First-principles data

* Si on C's site near the interface of nitrided SiO2 on the polar faces of 4H-SiC, 3.1 Å into the 4H-SiC from interface 2, the C face, (000-1), of 4H-SiC against nitrided SiO2, at a site bonded to 4 Si: TASK (remark: one site in one model; a metastable level in HSE06; includes a wider rearrangement of the stack; not converged with the cell's size; a broken-symmetry spin state; the same calculation in HSE06 missed its lab check) ε(+3/+2) − E_VBM, 4H-SiC 0.19 eV